compound; case; functional; remark; result
amorphous In-Ga-Zn-O (In:Ga:Zn = 5:1:6); "Zn atom (bonded to 4 O; 3.59 Å from the defect) at an O vacancy holding one H (charge -1; as H on metal; the missing O was bonded to 2 In and 2 Zn; nearest metals Zn at 1.8 Å, In at 2.0 Å, Zn at 2.3 Å, In at 2.7 Å and In at 3.7 Å)"; DFT-r2SCAN; "not checked against measurements; a learned potential made the glass; it may ionize in a larger cell; metals trap two of the electrons, and in HSE06 such forms are almost never as stable as charge +1; without the cell's charged background, about 0.2 eV higher per unit of positive charge; with the core hole its sign may differ"; "initial-state Zn 1s core-level binding energy shift relative to the Zn average in the defect-free film -0.15 eV; Zn 1s binding energy shift in the initial-state approximation, relative to the same atom without the defect -0.01 eV"
a-SiO2 (4.1 OH/nm²); "surface O atom (bonded to Si; accepting an H bond from N, accepting an H bond from O; 0.4 Å below the adsorbate-free surface's top heavy atom) beside reacted trimethyl(pyrrolidino)silane (turned into C7H18NSi (with H from the slab, with no bond to the surface)), surface coverage 0.69 nm⁻²"; r2SCAN+rVV10; "one small patch, and a learned potential made the glass; the surface is metastable, as it has a lower form; other products may be lower"; "d(O–Si) 1.58 Å; H···A hydrogen-bond length (accepted from O) 1.70 Å; H···A hydrogen-bond length (accepted from N) 1.46 Å"
the reaction Rh(cyclo[C(CH2)CHCHCHCH])(chd)* → Rh(chd)* + cyclo[C(CH2)CHCHCHCH]* on Rh(111); chd: 1,3-cyclohexadiene; rev-vdW-DF2; this method puts whole depositions too far uphill; surface reaction energy ΔE, each adsorbate in its own cell -0.29 eV
low-density a-InGaZnO4 (ρ = 5.53 g/cm³); Ga atom (bonded to 4 O at 1.81 to 1.90 Å), no defects, quench #6; LAK on r2SCAN geometries; "such values missed their lab check; a learned potential made the glass; the sign means little, as η is near 1"; ⁷¹Ga quadrupolar coupling constant C_Q 20.2 MHz